Simulation summary

Al3Sc (scandium trialuminide) (Pm-3m), W solute, rich limits from the elemental reference phases or the onset of spontaneous vacancy formation, neglecting secondary compound phases | r²SCAN (remark: this method missed its lab check) | equilibrium activation energy Q for diffusion via Al vacancies in the Al-rich limit, measured from its lowest-energy site: 4.66 eV | activation energy for Al-vacancy-mediated diffusion at equilibrium under Sc-rich conditions, referenced to the most stable site: 3.05 eV
a-InGaZnO4, O atom (bonded to 1 In, 1 Ga and 2 Zn; 2.43 Å from the defect) at interstitial H (charge -1; as H on metal; nearest metals Zn at 1.7 Å, In at 1.9 Å, Zn at 2.6 Å, Zn at 3.4 Å and Ga at 3.4 Å) | r²SCAN (remark: not checked against measurements; a learned potential made the glass; usually not the lowest form at this charge; without the cell's charged background, about 0.2 eV higher per unit of positive charge; with the core hole its sign may differ) | initial-state O 1s binding energy relative to the average for oxygen in the defect-free film: -0.13 eV | initial-state O 1s core-level binding energy shift relative to the same atom in the defect-free structure: -0.08 eV